crystal	case	theory	remark	E$_{th}$ (thermochemical, 0 K) [eV]
gas-phase dissociative electron attachment e⁻ + SiMe2I2 → SiMeI2 + CH3⁻	-	r²SCAN-D4//ωB97X-D3(BJ)	not checked against measurements	3.57
ionizing electron–Rh(CO)(PF$_{3}$) collision in the gas phase that yields the Rh(PF$_{3}$) cation, a neutral CO fragment and 2 free electrons	-	ωB97M-V//ωB97X-D3(BJ)	not checked against measurements; unsure, as CCSD(T) disagrees	8.97
reaction SbO(OH)$_{2}$(g) + e⁻ → SbO(OH)⁻(g) + OH(g)	-	PBE0-D3(BJ)//ωB97X-D3(BJ)	not checked against measurements	0.55
gas-phase dissociative electron attachment e⁻ + AlH3(SMe2) → AlH3⁻ + Me2S	-	B2GP-PLYP-D3(BJ)//ωB97X-D3(BJ)	not checked against measurements	0.62
the gas-phase dissociative electron attachment e⁻ + GeBr3 → GeBr2⁻ + Br	-	B2GP-PLYP-D3(BJ)//ωB97X-D3(BJ)	not checked against measurements	-0.10
gas-phase ion-pair formation e⁻ + MoO(OEt) → Mo(OEt)⁺ + O⁻ + e⁻	-	r²SCAN-D4//ωB97X-D3(BJ)	not checked against measurements	12.35
gas-phase dissociative ionization e⁻ + TiCl(OMe) → Ti(OMe)⁺ + Cl + 2 e⁻	-	CCSD(T)//ωB97X-D3(BJ)	not checked against measurements	11.44
the gas-phase dissociative ionization e⁻ + FeF2(CO)3 → FeF2(CO)2 + CO⁺ + 2 e⁻	-	ωB97M-V//ωB97X-D3(BJ)	not checked against measurements	14.45
electron-induced heterolysis of gas-phase As(SiH$_{3}$) into the As anion and the SiH$_{3}$ cation	-	B2GP-PLYP-D3(BJ)//ωB97X-D3(BJ)	not checked against measurements	9.71
the gas-phase dissociative ionization e⁻ + Rh(EtCp)(cod) → Rh(EtCp)⁺ + cod + 2 e⁻	cod: 1,5-cyclooctadiene	ωB97M-V//ωB97X-D3(BJ)	not checked against measurements	9.75
reaction CF$_{3}$OH(g) + e⁻ → CF$_{3}$⁻(g) + OH(g)	parent molecule: trifluoromethanol	CCSD(T)//ωB97X-D3(BJ)	not checked against measurements	3.11
gas-phase dissociative electron attachment e⁻ + In(EtCp)Me → In(EtCp) + CH3⁻	-	r²SCAN-D4//ωB97X-D3(BJ)	not checked against measurements	0.36
gas-phase electron-impact dissociative ionization e + HfF$_{2}$Cl$_{2}$ → HfF$_{2}$Cl⁺ + Cl + 2e	-	CCSD(T)//ωB97X-D3(BJ)	not checked against measurements	13.22
reaction Sc(SiH$_{3}$)Cl$_{2}$(g) + e⁻ → ScCl$_{2}$⁻(g) + SiH$_{3}$(g)	-	ωB97M-V//ωB97X-D3(BJ)	not checked against measurements	0.79
electron-impact ion-pair formation from gas-phase MnCl(CO)$_{5}$ producing MnCl(CO)$_{4}$⁻ and CO⁺	-	PBE0-D3(BJ)//ωB97X-D3(BJ)	not checked against measurements	12.77
gas-phase dissociative electron attachment e⁻ + ZrCp(NMe2) → Zr(NMe2)⁻ + Cp	-	r²SCAN-D4//ωB97X-D3(BJ)	not checked against measurements	3.90
gas-phase dissociative electron attachment e⁻ + GaMe3 → GaMe2 + CH3⁻	-	PBE0-D3(BJ)//ωB97X-D3(BJ)	not checked against measurements	3.20
the gas-phase dissociative ionization e⁻ + SnHF2 → SnHF⁺ + F + 2 e⁻	-	PBE0-D3(BJ)//ωB97X-D3(BJ)	not checked against measurements	12.75
gas-phase dissociative electron attachment e⁻ + GeEt → Ge⁻ + C2H5	-	ωB97M-V//ωB97X-D3(BJ)	not checked against measurements	1.27
gas-phase dissociative electron attachment e⁻ + EtCOOH → CH3CH2CO⁻ + OH	parent molecule: propionic acid	ωB97M-V//ωB97X-D3(BJ)	not checked against measurements	4.27
gas-phase dissociative ionization e⁻ + NEt3 → CH3CH2N(CH2)CH2CH3⁺ + CH3 + 2 e⁻	parent molecule: triethylamine	r²SCAN-D4//ωB97X-D3(BJ)	-	8.39
the gas-phase ion-pair formation e⁻ + ZnEt(OEt) → ZnEt⁺ + OEt⁻ + e⁻	-	B2GP-PLYP-D3(BJ)//ωB97X-D3(BJ)	not checked against measurements	9.01
the gas-phase dissociative ionization e⁻ + VO(NH2)3 → V(NH2)3 + O⁺ + 2 e⁻	-	PBE0-D3(BJ)//ωB97X-D3(BJ)	not checked against measurements	19.82
electron-attachment-induced cleavage of vapor-phase BOBr into neutral BBr and the atomic oxygen anion	-	CCSD(T)//ωB97X-D3(BJ)	not checked against measurements	6.79
gas-phase dissociative electron attachment e⁻ + SiMe3(dmae) → SiMe2(dmae)⁻ + CH3	dmae: 2-dimethylaminoethoxo	r²SCAN-D4//ωB97X-D3(BJ)	not checked against measurements	2.82
gas-phase electron-impact dissociative ionization e + ZrF$_{4}$ → ZrF$_{3}$⁺ + F + 2e	-	B2GP-PLYP-D3(BJ)//ωB97X-D3(BJ)	not checked against measurements	14.65
gas-phase dissociative ionization e⁻ + RhCp(CO)(py) → RhCp(CO) + pyridine⁺ + 2 e⁻	py: pyridine	PBE0-D3(BJ)//ωB97X-D3(BJ)	not checked against measurements; a ground state's spin is unsure	10.46
electron-induced dipolar dissociation of gaseous RuHF2 into H⁻ and RuF2⁺	-	r²SCAN-D4//ωB97X-D3(BJ)	not checked against measurements	12.01
gas-phase dissociative electron attachment e⁻ + GaH2(OSiMe3) → GaH(OSiMe3)⁻ + H	-	PBE0-D3(BJ)//ωB97X-D3(BJ)	not checked against measurements	1.58
Co(OH)$_{2}$⁻ + O dissociation channel of electron attachment to an isolated CoO(OH)$_{2}$ molecule	-	B2GP-PLYP-D3(BJ)//ωB97X-D3(BJ)	not checked against measurements; spin-contaminated	0.54
the gas-phase dissociative ionization e⁻ + MoO2ClBr → MoO2Cl + Br⁺ + 2 e⁻	-	PBE0-D3(BJ)//ωB97X-D3(BJ)	not checked against measurements	15.36
gas-phase dissociative ionization e⁻ + TeMe(vinyl) → Te(vinyl) + CH3⁺ + 2 e⁻	-	r²SCAN-D4//ωB97X-D3(BJ)	not checked against measurements	12.19